{"compound": "gaseous BHBr2⁺", "system": "doublet, cation of: dibromoborane", "method": "ωB97X-D3(BJ)", "harmonic normal-mode frequency no. 1 of 6 counted from the lowest [cm^-1]": 183, "harmonic normal-mode frequency no. 2 of 6 counted from the lowest [cm^-1]": 613, "harmonic normal-mode frequency no. 3 of 6 counted from the lowest [cm^-1]": 702, "harmonic normal-mode frequency no. 4 of 6 counted from the lowest [cm^-1]": 716, "harmonic normal-mode frequency no. 5 of 6 counted from the lowest [cm^-1]": 894, "harmonic normal-mode frequency no. 6 of 6 counted from the lowest [cm^-1]": 2822}
{"compound": "(OH + H)/Si(100)-(2×1) with one pair on every dimer and all pairs oriented alike along the row", "system": "band of the rock of CH3 bonded to C (mixed with the skeletal bend at N bonded to two C and Hf; skeletal bend at Hf bonded to three N and O; the 3rd highest in wavenumber of 3 such; one mode per cell) at the reacting site after the step O-H* + Hf(NEtMe)4 → O-Hf(NEtMe)3* + HNEtMe, cell area 1.2 nm²", "method": "rev-vdW-DF2", "remark": "the product may have lower forms", "harmonic frequency [cm^-1]": 432}